First-principles data

| Compound | Symmetry | Method | Result | lab value |
|---|---|---|---|---|
| Y3Ni3BiSb2 | No. 44 | r2SCAN meta-GGA | density 7.67 g/cm³; energy above competing phases 1 meV/atom; cohesive energy 4.66 eV/atom | - |
| SrNb2V2O11 | Cm | r2SCAN meta-GGA | density 3.86 g/cm³; energy above competing phases -2 meV/atom; cohesive energy 6.32 eV/atom | - |
| ScOF | No. 59 | rev-vdW-DF2 | density 3.72 g/cm³; energy above competing phases 55 meV/atom | - |
| Tl2O | R-3m | r2SCAN+rVV10 | density 10.36 g/cm³; energy above competing phases -82 meV/atom; cohesive energy 3.20 eV/atom | density 10.36 g/cm³ (rhombohedral), cohesive energy 2.69 eV per atom (heats of formation) |
| MnP-type FeP | No. 62 | DFT (PBE) | density 6.35 g/cm³; energy above competing phases -106 meV/atom; cohesive energy 4.83 eV/atom; states at Fermi level 0.20 per eV per atom | density 6.07 g/cm³ (MnP type, 298 K) |
| ZnNiO2 | No. 166 | r2SCAN+U | density 6.86 g/cm³; energy above competing phases 61 meV/atom | - |
| Ba3CoFe2O9 | No. 186 | r2SCAN meta-GGA | density 6.42 g/cm³; energy above competing phases 23 meV/atom; cohesive energy 5.22 eV/atom | - |
| Li2AuAs | No. 194 | r2SCAN meta-GGA | density 7.04 g/cm³; energy above competing phases 13 meV/atom; cohesive energy 2.99 eV/atom; states at Fermi level 0.06 per eV per atom | - |
| MnF3 | C2/c | r2SCAN+U | density 3.68 g/cm³; energy above competing phases -93 meV/atom | density 3.701 g/cm³ (monoclinic, VF3 type, powder, 291 K, X-ray diffraction) |
| Cs3RhO3 | P-1 | r2SCAN meta-GGA | density 5.49 g/cm³; cohesive energy 3.50 eV/atom | - |
| Tl3VO4 | No. 44 | r2SCAN meta-GGA | density 7.69 g/cm³; cohesive energy 4.46 eV/atom | - |
| NdCo2Ge2 | No. 139 | r2SCAN meta-GGA | density 8.13 g/cm³; energy above competing phases -36 meV/atom; states at Fermi level 0.54 per eV per atom | - |